Calculated properties

Compound	Space group	Theory	Remark	Enthalpy of formation [eV/atom]
Mg2Cd3ZnS6	P2/m	PBEsol	-	-0.84
CoRhNi4Al8	P2/m	MACE-MPA-0 (machine-learned potential)	-	-0.66
Ni3PtCu3	R3m	r2SCAN	doubtful: it includes the strain energy of another functional's geometry	0.05
ordered Hf0.4Ti0.6N	I4/mmm	SCAN	doubtful: it includes the strain energy of another functional's geometry	-1.95